DFT results

[ωB97M-V//ωB97X-D3(BJ)] gas-phase ligand exchange Ru(CH3)Cp(CO)2 + GeH4 → RuHCp(CO)2 + GeH3CH3 (remark: not checked against measurements): ΔH of reaction at 298 K = -56.4 kJ/mol, Gibbs free energy of the products relative to the reactants at 100 °C and 1 bar = -63.7 kJ/mol, Gibbs free energy of the products relative to the reactants at 200 °C and 1 bar = -65.7 kJ/mol, Gibbs free energy of the products relative to the reactants at 300 °C and 1 bar = -67.7 kJ/mol, Gibbs free energy of the products relative to the reactants at 400 °C and 1 bar = -69.7 kJ/mol
[RPBE] isolated Ru adatom at the A-type step (square microfacet) of Pd(111) (remark: the same calculation in r2SCAN+rVV10 missed its lab check on metal adatoms; the adatom is metastable, as it's lower once it enters or rearranges the surface; the slab's magnetism may be an artefact): E_ads at the step foot (vs. free atom, negative = bound) = -4.416 eV
[HSE06 ΔSCF on r2SCAN geometries] amorphous Ga-Zn-O with Ga:Zn = 1:2, O atom (neighbours Ga at 1.88 Å (which has 4 O), Zn at 1.98 Å (4 O), Zn at 2.00 Å (4 O), Zn at 2.04 Å (4 O)), defect-free, quenched sample 6 (remark: not checked against measurements; a learned potential made the glass): core-electron binding energy shift ΔCEBE of O 1s from the O mean in the defect-free film = 0.88 eV
[DFT-HSE06] AlN, Hf_Al–Ti_Al pair, charge -1, spin 3/2, about C1 symmetry, nucleus: Ti with 4 N at 2.07 to 2.18 Å, part of the defect and with the most spin (remark: the ground state is unsure): ∫(ρ↑ − ρ↓) dV over the atom's Voronoi cell = 1.672 electrons, s-orbital spin population in the atom's PAW sphere = 0.022 electrons, p-orbital spin population in the atom's PAW sphere = 0.043 electrons, d-orbital spin population in the atom's PAW sphere = 1.375 electrons
[DFT-PBEsol] amorphous SiO2 surface with 4.1 OH groups per nm², band of the antisymmetric Mo-Cl stretch of Cl bonded to Mo (one mode per cell) at the reacting site before the step O-H* + (O)2MoCl3* → (O)3MoCl2* + HCl (earlier: MoCl5 binds at O-H and loses Cl as HCl, then the grafted group loses Cl as HCl to another O-H), 1.5 nm² cell (remark: one small patch, and a learned potential made the glass): d_avg of the bonds involved in the stretching mode = 2.310 angstrom
[rev-vdW-DF2] the reaction TiCl4* → TiCl3* + Cl* on Si-terminated C54-TiSi2(111) precovered with 3.7 N(CH3)2 per nm², 1.36 nm² cell (remark: this method missed its lab check on clean surfaces' barriers; the surface itself rearranges; the layer rearranges into a higher form than its reference, and a lower one may exist): activation barrier relative to the adsorbed reactant = 1.26 eV, saddle-point energy with respect to the gaseous reactant = 0.59 eV
[PBEsol ΔSCF on r2SCAN geometries] W(110)/amorphous Al2O3/W(110) with an excess of 6.2 O atoms nm⁻², Al atom (bonded to 3 O at 1.73 to 1.78 Å and 1 N at 1.84 Å; bonded to the added N; 3.0 Å into the amorphous Al2O3 from the electrode's outer plane) at N on O's site (1.2 Å outside the electrode's outer plane) in a stack (remark: atoms' shifts narrowly missed their lab check; one small model of the interface; the stack has a lower, rebuilt form; the frozen core made Al's shifts 12% off in test molecules): Al 2p chemical shift relative to the same atom in the absence of the defect = -0.64 eV, initial-state part of the defect-induced Al 2p BE shift (same atom, with vs. without the defect) = -0.45 eV, core-hole screening contribution to the Al 2p shift with respect to the same atom in the absence of the defect = -0.19 eV
[PBE0-D3(BJ)/SMD//B3LYP-D4] the aqueous cleavage of the Ge-Si bond of GeH-Si at a corner of a ten-atom cage cut from silicon and capped with H, as on a (111) face, with Si elsewhere (a cluster model of SiGe) by OH⁻, 3 further explicit waters, etchant at 1 mol/L, direct path with no adduct (remark: this method missed its lab check): Gibbs energy at 25 °C of transition state 1 (Ge–O formation with Ge–Si scission) with respect to the infinitely separated reactants = 120.2 kJ/mol
[PBE0-D3(BJ)//ωB97X-D3(BJ)] the gas-phase protolysis TaCp(CO)4 + PH3 → Ta(PH2)(CO)4 + CpH (remark: the same calculation in ωB97M-V missed its lab check on transition metals' reaction enthalpies): ΔH of reaction at 298 K = 224.9 kJ/mol
[DFT-r2SCAN] amorphous In-Ga-O with In:Ga = 1:1, In atom (with a share of the trapped electrons; neighbours O at 2.21, 2.21, 2.24 and 2.50 Å; H at 2.03 Å; nearest metal Ga at 2.71 Å; 1.71 Å from the defect) at an O vacancy with one H 2.1 Å away (charge -1; as H on metal; the missing O was bonded to 1 In and 2 Ga; the metals nearest to the vacant site are Ga at 1.4 Å, In at 1.7 Å, Ga at 2.5 Å, Ga at 3.4 Å and Ga at 3.4 Å) (remark: not checked against measurements; a learned potential made the glass; the structure isn't a minimum in HSE06; metals trap two of the electrons, and in HSE06 such forms are almost never as stable as charge +1; without the cell's charged background, about 0.2 eV higher per unit of positive charge; with the core hole its sign may differ): In 1s binding energy shift without final-state effects, relative to the In average in the defect-free film = 0.24 eV, initial-state indium 1s core-electron binding energy minus that of the same atom without the defect = 0.06 eV
[r2SCAN+rVV10] Ge(111):H with one H on every atop site, gain peak (mostly the symmetric C-H stretch of CH3 bonded to N) in the infrared difference spectrum (after less before, reacting groups only, field normal to the surface, 20 cm-1 line width) of the step Ge-H* + Hf(NMe2)4 → Ge-Hf(NMe2)3* + HNMe2, 1.2 nm² cell (remark: the product may have lower forms): harmonic frequency = 2953 1/cm
[HSE06 on r2SCAN geometries] amorphous In-Ga-O with In:Ga = 1:5, Ga atom (bonded to 5 O; 3.65 Å from the defect) at an O vacancy (charge 0; the missing O was bonded to 1 In and 2 Ga; nearest metals In at 1.4 Å, Ga at 1.5 Å, Ga at 2.5 Å, In at 3.4 Å and Ga at 3.6 Å) (remark: such values missed their lab check; a learned potential made the glass; the sign means little, as η is near 1): ⁷¹Ga quadrupole coupling constant (C_Q) = -21.9 MHz
[DFT-HSE06] monoclinic ZrO2, F_O–Y_Zr pair, charge -1, spin 1/2, on the O site with 3 Zr at a mean 2.09 Å, about C1 symmetry, nucleus: Zr with 7 O at 2.05 to 2.30 Å, 3.31 Å from the atom with the most spin (remark: hardly checked against measurements for such a metal; much of the isotropic part may be the PAW potential's error; the isotropic part is numerically unsure by about 3 MHz; the orbital term is left out, and may be large; the isotropic part lacks core polarization): smallest-magnitude principal value of the ⁹¹Zr hyperfine tensor = 6.67 MHz, ⁹¹Zr hyperfine interaction tensor eigenvalue of second-largest magnitude = 10.8 MHz, A(⁹¹Zr) principal value (largest in magnitude) = 13.5 MHz
[PBEsol ΔSCF on r2SCAN+rVV10 geometries] clean (110) surface of tantalum, surface Ta atom (bonded to 10 Ta, and to O of the adsorbate; 0.1 Å above the adsorbate-free surface's top heavy atom; one of 2 alike) beside intact adsorbed EtOH, coverage 0.81 per nm² (remark: at best metastable, as a reacted form is lower): BE(Ta 4f7/2) relative to the Fermi edge with single-line experimental calibration = 22.07 eV, E_B(Ta 4f7/2) − E_B(substrate Ta 4f7/2) = 0.51 eV
[DD-PBE0 on HSE06 geometries] α-Al2O3, Ir_Al defect, charge -3, spin 1/2, about C1 symmetry, nucleus: Al with 3 O at 1.79 to 1.81 Å, 2.34 Å from the atom with the most spin (remark: this charge is never the stable one; the isotropic part lacks core polarization): ²⁷Al isotropic hyperfine coupling constant = -13.9 MHz, ²⁷Al anisotropic hyperfine constant b (A∥ = a + 2b) = 0.44 MHz
[r2SCAN+rVV10] Be/Zr co-substituted wurtzite AlN with cation-site fractions of 12.5% Be and 12.5% Zr, stress-free, one quasi-random Al36Be6Zr6N48 cell, uniform polarization reversal through the layered hexagonal structure: volume per cation site (TS) = 20.34 Å³, (c/a)_TS = 1.297, computed electronic band gap (at the transition state) = 1.46 eV
[r2SCAN (VASP)] InSb [F-43m, No. 216], Li interstitial at the (111) ISF, charge +1 (remark: not checked against measurements; uncertain by about 0.005 eV from the potential step across the fault): minimum segregation energy over sites in the planar fault, for the side of the polar fault on which the defect has the lower energy, negative if bound to the fault = 0.091 eV, dopant segregation energy at the most favorable site near the fault, taken from the side of the polar fault with the lower dopant energy, negative values meaning segregation is favored = -0.006 eV
[ωB97M-V//r2SCAN+rVV10] H-terminated GaN(000-1), neutral Y atom on Ga's site, H on three top atoms in four, 1.05 nm² cell (remark: r2SCAN+rVV10 missed its lab check; includes a rearrangement of the surface): segregation energy from the sixth to the fourth atomic layer, negative if favourable = -0.29 eV
[HSE06 on r2SCAN geometries] In2O3:B (Ia-3, 6.25% of In sites, [B] = 1.9×10²¹ cm⁻³), periodic array of neutral dopants, site beside 6 O, at the undoped r2SCAN lattice, site symmetry 1, no spin-orbit coupling (remark: not checked against measurements): computed E_g (undoped host) = 2.587 eV
[r2SCAN ΔSCF on r2SCAN+rVV10 geometries] hydroxylated anatase TiO2(001), with 4.7 terminal OH per nm², C atom (in CH3O; bonded to 3 H and O) of the adsorbed product of the step OH* + MeOH → OMe* + H2O, coverage 0.78 per nm² (remark: not checked against measurements; the real surface's full reconstruction is left out; the product may have lower forms): C 1s XPS chemical shift from C bound to 3 H and one O in gaseous methanol = -0.84 eV, initial-state part of the C 1s shift (relative to C bonded to 3 H and O in gaseous MeOH) = 0.89 eV, final-state (screening) part of the C 1s shift (relative to C bonded to 3 H and O in gaseous MeOH) = -1.73 eV
[LAK on r2SCAN geometries] amorphous In-Ga-Zn oxide (In:Ga:Zn = 1:1:4), In atom (neighbours O at 2.10, 2.11, 2.12, 2.18 and 2.19 Å; nearest metal Zn at 3.03 Å; 5.19 Å from the defect) at an O vacancy with one H 2.5 Å away (charge 0; as H on metal; the missing O was bonded to 1 In, 1 Ga and 2 Zn; the metals nearest to the vacant site are Ga at 1.8 Å, Zn at 2.1 Å, In at 2.4 Å, Zn at 2.5 Å and Ga at 3.3 Å) (remark: not checked against measurements; a learned potential made the glass; the isotropic part lacks core polarization; this form is never the stable one in HSE06): ¹¹⁵In hyperfine tensor average (A_xx + A_yy + A_zz)/3 = 36.9 MHz, principal value of A(¹¹⁵In) with the smallest magnitude = 35.5 MHz, middle eigenvalue of the In-115 hyperfine matrix (ordered by magnitude) = 35.7 MHz, largest-magnitude principal value of the ¹¹⁵In hyperfine tensor = 39.5 MHz
[r2SCAN-D4//ωB97X-D3(BJ)] the gas-phase dissociation B(iPr)3 → B(iPr)2 + iPr (remark: not checked against measurements): bond dissociation energy at 0 K = 3.68 eV
[RPBE] manganese at the coincidence-site-lattice interface between ruthenium (0001) and titanium (0001), one solute atom per 1.01 nm², matched at 16:13 surface cells, rotated by 13.9°, Ti strained by 2.2% and 2.2% (remark: not checked against measurements; an idealized interface, with no sites tried inside the Ti): solute segregation energy to the lowest-energy site from a substitutional site in bulk Ru (negative if bound) = -0.11 eV
[DFT-r2SCAN] non-crystalline In–Ga–Zn oxide with [In]:[Ga]:[Zn] = 1:2:1, Zn atom (bonded to 4 O at 1.91 to 2.03 Å), defect-free, quenched sample 6 (remark: such values missed their lab check; a learned potential made the glass): zinc-67 quadrupolar coupling C_Q = 13.9 MHz, EFG asymmetry parameter η = 0.89